Computed values

compound; system; theory; remark; standard Gibbs energy change at 25 °C [kJ mol⁻¹]
aqueous conversion of [MnCl3(H2O)2]⁻ (trigonal bipyramidal, sextet) to [MnCl3(H2O)3]⁻ (octahedral, sextet); H₂O(l) used to balance the equation; r2SCAN-D4/SMD//B3LYP-D4 with no outer waters; not checked against measurements; 14.8
the aqueous conversion of [CoF5(H2O)]²⁻ (octahedral, singlet) to [CoF5]²⁻ (trigonal bipyramidal, quintet); balanced by liquid water; r2SCAN-D4/SMD//B3LYP-D4 with no outer waters; "not checked against measurements; a species may have a lower form"; -24.2
the aqueous conversion of [Ru(C7H3NO4)(H2O)3]⁺ (distorted octahedral, doublet, ligand bound by 2 carboxyl O and 1 ring N) to [Ru(C7H4NO4)(OH)(H2O)3]⁺ (octahedral, doublet, ligand bound by 1 carboxyl O and 1 ring N, protonated at carboxyl O); "balanced by liquid water; ligand, in any protonation state: dipicolinate"; r2SCAN-D4/SMD//B3LYP-D4 with no outer waters; not checked against measurements; 26.2
the aqueous conversion of [Mn(C6H5O7)(H2O)4]⁻ (octahedral, sextet, ligand bound by 2 carboxyl O, protonated at alcohol O) to [Mn(C6H5O7)(H2O)3]⁻ (octahedral, sextet, ligand bound by 1 alcohol OH and 2 carboxyl O, protonated at coordinated alcohol O); "balanced by liquid water; ligand, in any protonation state: citrate"; LC-ωPBE-D3(BJ)/SMD//B3LYP-D4 with no outer waters; not checked against measurements; -28.6
aqueous conversion of [Bi(NH3)2(H2O)6]³⁺ (dodecahedral, singlet) to [Bi(NH3)2(H2O)4]³⁺ (pentagonal pyramidal, singlet); H₂O(l) used to balance the equation; LC-ωPBE-D3(BJ)/SMD//B3LYP-D4 with no outer waters; not checked against measurements; -2.8
the aqueous conversion of [Zn(C2H4NO2)2(H2O)2] (octahedral, singlet, ligand bound by 2 amine N and 2 carboxyl O) to [Zn(C2H4NO2)2] (tetrahedral, singlet, ligand bound by 2 amine N and 2 carboxyl O); "balanced by liquid water; ligand, in any protonation state: glycinate"; ωB97M-V/SMD//B3LYP-D4 with no outer waters; not checked against measurements; -3.3
the aqueous conversion of [Ge(C4H4O6)(OH)3(H2O)]⁻ (distorted octahedral, singlet, ligand bound by 1 alcohol O and 1 carboxyl O, protonated at alcohol O and carboxyl O) to [Ge(C4H4O6)(OH)3]⁻ (trigonal bipyramidal, singlet, ligand bound by 1 alcohol O and 1 carboxyl O, protonated at alcohol O and carboxyl O); "balanced by liquid water; ligand, in any protonation state: L-tartrate"; ωB97M-V/SMD//B3LYP-D4 with no outer waters; not checked against measurements; -17.7
aqueous conversion of [Ni(C4H4O5)(H2O)5] (octahedral, triplet, ligand bound by 1 carboxyl O, protonated at alcohol O) to [Ni(C4H4O5)(H2O)4] (octahedral, triplet, ligand bound by 1 alcohol OH and 1 carboxyl O, protonated at coordinated alcohol O); "balanced by liquid water; ligand, in any protonation state: L-malate"; PBE0-D3(BJ)/SMD//B3LYP-D4 with no outer waters; not checked against measurements; 6.3
aqueous conversion of [Bi(NH3)(OH)(H2O)5]²⁺ (distorted pentagonal bipyramidal, singlet) to [Bi(NH3)(OH)(H2O)3]²⁺ (square pyramidal, singlet); H₂O(l) used to balance the equation; r2SCAN-D4/SMD//B3LYP-D4 with no outer waters; not checked against measurements; -6.1
the aqueous conversion of [Pb(HPO4)(H2O)3] (distorted pyramidal, with the ion at the apex, singlet, ligand bound by 1 phosphoryl O, protonated at phosphoryl O) to [Pb(HPO4)(H2O)2] (trigonal pyramidal, singlet, ligand bound by 1 phosphoryl O, protonated at phosphoryl O); "balanced by liquid water; ligand, in any protonation state: phosphate"; LC-ωPBE-D3(BJ)/SMD//B3LYP-D4 with no outer waters; not checked against measurements; -9.9
aqueous conversion of [Ge(C6H5O7)(OH)2(H2O)]⁻ (octahedral, singlet, ligand bound by 1 alcohol O and 2 carboxyl O, protonated at carboxyl O) to [Ge(C6H5O7)(OH)2]⁻ (square pyramidal, singlet, ligand bound by 1 alcohol O and 2 carboxyl O, protonated at carboxyl O); "balanced by liquid water; ligand, in any protonation state: citrate"; LC-ωPBE-D3(BJ)/SMD//B3LYP-D4 with no outer waters; not checked against measurements; 5.6
the aqueous conversion of [Cu(C2H7NO)2(H2O)2]²⁺ (octahedral, doublet, ligand bound by 2 alcohol OH and 2 amine N, protonated at coordinated alcohol O ×2) to [Cu(C2H7NO)2(H2O)]²⁺ (square pyramidal, doublet, ligand bound by 2 alcohol OH and 2 amine N, protonated at coordinated alcohol O ×2); "balanced by liquid water; ligand, in any protonation state: ethanolamine"; PBE0-D3(BJ)/SMD//B3LYP-D4 with no outer waters; not checked against measurements; -1.0
the aqueous conversion of [In(C2H6O7P2)(OH)(H2O)3] (octahedral, singlet, ligand bound by 2 phosphoryl O, protonated at alcohol O and phosphoryl O ×2) to [In(C2H5O7P2)(H2O)4] (pentagonal bipyramidal, singlet, ligand bound by 3 phosphoryl O, protonated at alcohol O and phosphoryl O); "balanced by liquid water; ligand, in any protonation state: 1-hydroxyethane-1,1-diphosphonate"; ωB97M-V/SMD//B3LYP-D4 with no outer waters; not checked against measurements; 16.4
aqueous conversion of [Cu(C2H4N4)(H2O)2]⁺ (T-shaped, singlet, ligand bound by 1 ring N, protonated at ring N) to [Cu(C2H4N4)(H2O)]⁺ (linear, singlet, ligand bound by 1 ring N, protonated at ring N); "balanced by liquid water; ligand, in any protonation state: 3-amino-1,2,4-triazole"; ωB97M-V/SMD//B3LYP-D4 with no outer waters; not checked against measurements; -3.9
aqueous conversion of [Cd(C3H3N2)(H2O)5]⁺ (octahedral, singlet, ligand bound by 1 ring N) to [Cd(C3H3N2)(H2O)4]⁺ (trigonal bipyramidal, singlet, ligand bound by 1 ring N); "balanced by liquid water; ligand, in any protonation state: pyrazole"; ωB97M-V/SMD//B3LYP-D4 with no outer waters; not checked against measurements; 4.9
the aqueous conversion of [CoCl3(OH)(H2O)2]⁻ (octahedral, singlet) to [CoCl3(OH)]⁻ (tetrahedral, quintet); balanced by liquid water; PBE0-D3(BJ)/SMD//B3LYP-D4 with no outer waters; "not checked against measurements; a closed shell was kept, though an open one is lower"; -88.5
aqueous conversion of [CaF(H2O)7]⁺ (dodecahedral, singlet) to [CaF(H2O)6]⁺ (pentagonal bipyramidal, singlet); H₂O(l) used to balance the equation; LC-ωPBE-D3(BJ)/SMD//B3LYP-D4 with no outer waters; not checked against measurements; -7.6
aqueous conversion of [FeCl(OH)(H2O)4]⁺ (octahedral, sextet) to [FeCl(OH)(H2O)3]⁺ (trigonal bipyramidal, sextet); H₂O(l) used to balance the equation; PBE0-D3(BJ)/SMD//B3LYP-D4 with no outer waters; not checked against measurements; 8.5
aqueous conversion of [CeF(OH)(H2O)5]⁺ (distorted capped trigonal prismatic, doublet) to [CeF(OH)(H2O)3]⁺ (trigonal bipyramidal, doublet); H₂O(l) used to balance the equation; ωB97M-V/SMD//B3LYP-D4 with no outer waters; not checked against measurements; -5.3
aqueous conversion of [In(C2H8N2)2(H2O)2]³⁺ (octahedral, singlet, ligand bound by 4 amine N) to [In(C2H8N2)(C2H9N2)(OH)(H2O)2]³⁺ (octahedral, singlet, ligand bound by 3 amine N, protonated at amine N); "balanced by liquid water; ligand, in any protonation state: ethylenediamine"; ωB97M-V/SMD//B3LYP-D4 with no outer waters; not checked against measurements; 19.1
the aqueous conversion of [Cu(C2H8N2)(H2O)3]²⁺ (square pyramidal, doublet, ligand bound by 2 amine N) to [Cu(C2H8N2)(H2O)4]²⁺ (octahedral, doublet, ligand bound by 2 amine N); "balanced by liquid water; ligand, in any protonation state: ethylenediamine"; r2SCAN-D4/SMD//B3LYP-D4 with no outer waters; not checked against measurements; 3.8
the aqueous conversion of [W(OH)5(H2O)]⁻ (distorted octahedral, triplet) to [W(OH)5]⁻ (trigonal bipyramidal, triplet); balanced by liquid water; r2SCAN-D4/SMD//B3LYP-D4 with no outer waters; not checked against measurements; -5.8
the aqueous conversion of [CrO2Cl2(H2O)2] (distorted octahedral, singlet) to [CrO2Cl2(H2O)] (trigonal bipyramidal, singlet); balanced by liquid water; r2SCAN-D4/SMD//B3LYP-D4 with no outer waters; not checked against measurements; 1.1
aqueous conversion of [NbO(O2)(OH)3(H2O)]²⁻ (distorted pentagonal bipyramidal, singlet, ligand bound by 2 O) to [Nb(O2)(OH)5]²⁻ (pentagonal bipyramidal, singlet, ligand bound by 2 O); "balanced by liquid water; ligand, in any protonation state: peroxide"; PBE0-D3(BJ)/SMD//B3LYP-D4 with no outer waters; not checked against measurements; 4.1
the aqueous conversion of [Mg(C3H2O4)(H2O)4] (octahedral, singlet, ligand bound by 2 carboxyl O) to [Mg(C3H2O4)(H2O)5] (octahedral, singlet, ligand bound by 1 carboxyl O); "balanced by liquid water; ligand, in any protonation state: malonate"; PBE0-D3(BJ)/SMD//B3LYP-D4 with no outer waters; not checked against measurements; 20.9
aqueous conversion of [NiF2(OH)(H2O)3]⁻ (distorted octahedral, triplet) to [NiF2(OH)(H2O)]⁻ (tetrahedral, triplet); H₂O(l) used to balance the equation; PBE0-D3(BJ)/SMD//B3LYP-D4 with no outer waters; not checked against measurements; 3.7
aqueous conversion of [In(C4H4O6)(H2O)4]⁺ (octahedral, singlet, ligand bound by 1 alcohol O and 1 carboxyl O, protonated at alcohol O and carboxyl O) to [In(C4H5O6)(OH)(H2O)4]⁺ (octahedral, singlet, ligand bound by 1 carboxyl O, protonated at alcohol O ×2 and carboxyl O); "balanced by liquid water; ligand, in any protonation state: L-tartrate"; PBE0-D3(BJ)/SMD//B3LYP-D4 with no outer waters; not checked against measurements; 15.7
the aqueous conversion of [Ni(C3H4N2)(OH)(H2O)4]⁺ (octahedral, triplet, ligand bound by 1 ring N, protonated at ring N) to [Ni(C3H4N2)(OH)(H2O)3]⁺ (square pyramidal, triplet, ligand bound by 1 ring N, protonated at ring N); "balanced by liquid water; ligand, in any protonation state: pyrazole"; ωB97M-V/SMD//B3LYP-D4 with no outer waters; not checked against measurements; 18.5
aqueous conversion of [Zn(C6H6O7)(H2O)3] (octahedral, singlet, ligand bound by 1 alcohol OH and 2 carboxyl O, protonated at carboxyl O and coordinated alcohol O) to [Zn(C6H6O7)(H2O)5] (octahedral, singlet, ligand bound by 1 carboxyl O, protonated at alcohol O and carboxyl O); "balanced by liquid water; ligand, in any protonation state: citrate"; LC-ωPBE-D3(BJ)/SMD//B3LYP-D4 with no outer waters; not checked against measurements; 19.6
aqueous conversion of [MoO3(C2O4)]²⁻ (distorted trigonal bipyramidal, singlet, ligand bound by 2 carboxyl O) to [MoO2(C2O4)(OH)2]²⁻ (octahedral, singlet, ligand bound by 2 carboxyl O); "balanced by liquid water; ligand, in any protonation state: oxalate"; LC-ωPBE-D3(BJ)/SMD//B3LYP-D4 with no outer waters; not checked against measurements; 15.5
aqueous conversion of [Cd(C6H5N3)(H2O)5]²⁺ (octahedral, singlet, ligand bound by 1 ring N, protonated at ring N) to [Cd(C6H5N3)(H2O)4]²⁺ (trigonal bipyramidal, singlet, ligand bound by 1 ring N, protonated at ring N); "balanced by liquid water; ligand, in any protonation state: benzotriazole"; PBE0-D3(BJ)/SMD//B3LYP-D4 with no outer waters; not checked against measurements; 8.5
aqueous conversion of [Cu(C3H4N2)2]⁺ (linear, singlet, ligand bound by 2 ring N, protonated at ring N ×2) to [Cu(C3H4N2)2(H2O)]⁺ (T-shaped, singlet, ligand bound by 2 ring N, protonated at ring N ×2); "balanced by liquid water; ligand, in any protonation state: imidazole"; ωB97M-V/SMD//B3LYP-D4 with no outer waters; not checked against measurements; 11.2